Calculated properties

At the DD-RSH-CAM level, S on F's site in rutile MgF2 (P42/mnm) (remark: a lower state may be missing; an unsure finite-size correction; a charge may not be stable; the carriers may be the host's own; the host's gap may be too wide; this method missed its lab check) shows an E(+5/+4) - E_VBM of 3.49 eV and an E_CBM - E(+5/+4) of 10.72 eV.
According to LAK on r2SCAN geometries, an In atom (bonded to 6 O at 2.13 to 2.35 Å) in amorphous In-Zn oxide (In:Zn = 1:5) (defect-free, quenched sample 2) (remark: such values missed their lab check, which had only other elements; a learned potential made the glass) has a C_Q (e²qQ/h) of ¹¹⁵In of -180 MHz.
At the r²SCAN level, rhombohedral LiNbO3 (lithium niobate) (R3c) (LiNbO3-type crystal, [2-1-10] tensile test, cell otherwise free to relax) shows a lateral strain ε_lat parallel to [01-10] at 1% axial extension of -0.2 %, a lateral strain ε_lat parallel to [01-10] at 2.5% axial extension of -0.5 %, a lateral strain ε_lat parallel to [01-10] at 5% axial extension of -0.8 %, a lateral strain ε_lat parallel to [01-10] at 6.2% axial extension of -0.9 %, a lateral strain ε_lat parallel to [01-10] at 7.5% axial extension of -1.0 % and a lateral strain ε_lat parallel to [01-10] at 8.1% axial extension of -1.0 %.
According to r2SCAN+rVV10, an MFM capacitor at 0 V (ferroelectric: Pca21 ZrO2 (111), both electrodes: N-terminated VN (111)) (film thickness 6 cation planes, misfit strain taken up by rock-salt VN, sharp interfaces, no domain walls, P measured from cubic fluorite) (remark: not checked against measurements) has an average out-of-plane polar cation–anion displacement in the bulk of 0.17 angstrom.
According to LAK on r2SCAN geometries, an H atom (of a hydroxyl; nearest O at 1.001 and 1.67 Å; its O has In at 2.09 Å (which has 5 O), Zn at 2.09 Å (4 O), In at 2.27 Å (6 O)) at interstitial H (charge +1; as a hydroxyl; nearest metals In at 2.4 Å, In at 2.7 Å, Zn at 2.8 Å, Ga at 2.8 Å and In at 2.9 Å) in a-InGaZnO4 (remark: such values missed their lab check, which had only other elements; a learned potential made the glass) has a C_Q(²H) of 0.191 MHz and an electric field gradient asymmetry parameter of 0.07.
At the GGA-PBEsol level, the band of the Si-O stretch of OH bonded to Si (mixed with the bend of OH bonded to Si; motion of the slab's own bonds; 4 modes per cell) at the reacting site before the step O-H* + Hf(MeCp)2Me(OMe) → O-Hf(MeCp)2(OMe)* + CH4 on alpha-cristobalite SiO2 (101) surface carrying 4.9 × 10¹⁴ single silanols/cm² (simulation cell of 1.6 nm²) shows a mean length of the bonds involved in the stretch of 1.641 angstrom.
According to PBEsol + Boltzmann transport with a constant mean free path, rhombohedral LaIr3 (R-3m) (r2SCAN lattice parameters and atomic positions) (remark: not checked against measurements) has a transverse orbital magnetoresistance Δρ/ρ at Bλ = 100 T nm (averaged over three axes) of 4.0 %, a transverse orbital magnetoresistance Δρ/ρ at Bλ = 1000 T nm (averaged over three axes) of 84 %, an orbital Δρ/ρ (B ∥ I, three-axis average, Bℓ = 100 T nm) of 2.0 % and an orbital Δρ/ρ (B ∥ I, three-axis average, Bℓ = 1000 T nm) of 32 %.
At the RPBE level, substitutional molybdenum on the ruthenium site in B2 ruthenium aluminide (Pm-3m) (remark: not checked against measurements) shows a triply degenerate eigenvalue of the elastic dipole tensor (> 0 for dilatation of the crystal) of 4.7 eV.
According to CCSD(T)//ωB97X-D3(BJ), the gas-phase dissociative electron attachment e⁻ + MoO(Me-amd) → Mo(Me-amd)⁻ + O (Me-amd: N,N'-dimethylacetamidinato) (remark: not checked against measurements; some of this molecule's thresholds have a large triples correction; a ground state's spin is unsure) has a thermodynamic threshold energy at 0 K of 6.76 eV.
At the r²SCAN level, an O atom (bonded to 3 In and 1 Ga; 2.53 Å from the defect) at interstitial H (charge -1; as a hydroxyl; nearest metals Ga at 2.5 Å, In at 2.6 Å, In at 2.7 Å, Ga at 2.8 Å and In at 3.1 Å) in non-crystalline In–Ga–Zn oxide with [In]:[Ga]:[Zn] = 4:1:1 (remark: not checked against measurements; a learned potential made the glass; metals trap two of the electrons, and in HSE06 such forms are almost never as stable as charge +1; includes a lasting rearrangement of the glass; without the cell's charged background, about 0.2 eV higher per unit of positive charge; with the core hole its sign may differ) shows an O 1s BE shift (initial state only) vs. mean O BE of the defect-free film of -0.10 eV and an O 1s binding energy shift without final-state effects, relative to the same atom in the absence of the defect of 0.01 eV.
According to r2SCAN-D4/SMD//B3LYP-D4 with no outer waters, the complexation of aqueous [Ta(C6H4O2)(OH)3(H2O)] by C6H6O2 to form [Ta(C6H4O2)2(OH)(H2O)2] with loss of H2O (ligand, in any protonation state: catecholate) (remark: not checked against measurements, and ωB97M-V/SMD's mean absolute error on binding constants is 8.1 log units) has a log_10 K (25 °C) of -0.7.
At the rev-vdW-DF2 level, the reaction CH3C(CH2)C(CH3)CH3* → dmbd* + H* on Ru(10-15) (dmbd: 2,3-dimethylbutadiene) (remark: this method missed its lab check) shows an activation energy from the adsorbed reactant of 0.07 eV.
At the LC-ωPBE-D3(BJ)/SMD//B3LYP-D4 level, the cleavage of the Si–O bond by aqueous H2PO4⁻ in the Si(OSiH3)F2-OSiH3 cluster model of SiO2 (plus 3 explicit H2O, etchant conc. 1 M, proceeding associatively on a path other than the lowest found) (remark: this method missed its lab check) shows an activation free energy at 25 °C (largest rise from the reactants or any earlier minimum) of 42.4 kJ mol⁻¹.
At the r2SCAN+rVV10 level, the reaction H(g) → H(surface) on H-covered Ni(110) at a coverage of 2.9 H atoms/nm², starting from the clean surface (cell area 0.68 nm²) (remark: this method missed its lab check; its electronic state is in doubt) shows a mean ΔE_rxn from zero up to this coverage of -2.83 eV.
According to r2SCAN ΔSCF, substitutional oxygen on the selenium site in 2H-tungsten diselenide (2H polytype, at the measured lattice, charge 0, atom: W with 1 O at 2.08 Å and 5 Se at 2.52 to 2.54 Å, 2.1 Å from the defect) (remark: such values missed their lab check, which had only other elements) has a change in tungsten 4f binding energy from its perfect-crystal value of 0.29 eV, a W 4f BE shift due to initial-state effects, relative to the perfect lattice of 0.29 eV and a final-state relaxation contribution to the W 4f BE shift from the perfect-lattice value of 0.00 eV.
According to r2SCAN-D4//ωB97X-D3(BJ), the unimolecular gas-phase decomposition of Co(NH2) to Co + NH2 (remark: not checked against measurements) has a bond dissociation energy at 0 K of 2.78 eV.